DFT results

r²SCAN+rVV10//rev-vdW-DF2 gives the reaction Co(iPr-amd)2* → Co(CH3CH(CH2)NC(CH3)NCH(CH3)CH3)(iPr-amd)* + H* on Co/Si-terminated CoSi(100) (iPr-amd: N,N'-diisopropylacetamidinate) (remark: this method puts whole depositions too far uphill; the energy of spin polarization is rev-vdW-DF2's; close to its periodic image, so may depend on the cell's size; may be bound too weakly, as this method favours another spin; the slab's lower magnetic state isn't used) a Δ_rE for separately adsorbed species of -0.29 eV. optB88-vdW//r²SCAN+rVV10 predicts that the reaction N-H* + HfCp(NMe2)3 → N-Hf(C5H5)(NMe2)2* + HNMe2 (HfCp(NMe2)3 = (cyclopentadienyl)tris(dimethylamido)hafnium) at a full inhibitor layer of hexafluoroacetylacetone (enol) (bound by Hhfac + NH2* → C5HO2F6* + NH3; 1.7 per nm²) on amorphous Si3N4 with 4.3 NH2 and 4.3 NH per nm² (1.16 nm² cell) (remark: not checked against measurements; a spectator ligand has slipped on or left its metal; its edge-sharing tetrahedra may be unusually reactive; one patch of a glass that a learned potential made; the slab has a lower form) has a reaction energy with the products still adsorbed, referenced to the separated reactants of 1.12 eV. optB88-vdW//rev-vdW-DF2 gives the surface reaction CHCO_ads → CHC_ads + O_ads on single-crystal Rh(211) (remark: not checked against measurements) a Δ_rE for separately adsorbed species of -0.32 eV. optB88-vdW//rev-vdW-DF2 predicts that the reaction CH2* → CH* + H* on Si-terminated tetragonal WSi2(112) (remark: not checked against measurements; the surface itself rearranges) has a Δ_rE for separately adsorbed species of -0.37 eV.